When Hf₀.₇₅Zr₀.₂₅O₂ with the monoclinic P21/c structure, Mg acceptors on 3.12% of the cation sublattice, O-site vacancies (1.56%) providing charge compensation (relaxed lattice parameters and positions (zero stress), one Hf₂₃Zr₈MgO₆₃ SQS, no configurational averaging) is calculated with GGA-PBEsol (remark: not checked against measurements), the energy above the polar orthorhombic phase (Pca2_1) is -56.5 meV per formula unit.